First-principles data

Within r2SCAN, an O atom (bonded to 3 In and 1 Ga; 2.99 Å from the defect) at an O vacancy (charge 0; the missing O was bonded to 4 In; nearest metals In at 1.9 Å, In at 2.1 Å, In at 2.2 Å, In at 2.6 Å and In at 3.6 Å) in In-Ga-O in the amorphous phase (In:Ga at. ratio 2:1) (remark: such values missed their lab check; a learned potential made the glass; it may ionize in a larger cell) is found to have a quadrupole coupling C_Q of ¹⁷O of 2.00 MHz and a field-gradient asymmetry η of 0.44.

An O atom (bonded to 2 In and 1 Ga at 1.86 to 2.13 Å) in amorphous In-Ga-Zn oxide (In:Ga:Zn = 2:1:1) (defect-free, quenched sample 5) was studied in LAK on r2SCAN geometries (remark: such values missed their lab check; a learned potential made the glass), where its quadrupole coupling C_Q of ¹⁷O equals 4.87 MHz.